{"formula": "ordered YRhHg₁.₅Zn₂.₅", "sg": "No. 6", "xc": "r²SCAN", "shear modulus [GPa]": 46.3, "Young's modulus [GPa]": 122}
{"formula": "MoReOs8", "sg": "Amm2", "xc": "r²SCAN", "formation energy [eV/atom]": -0.04}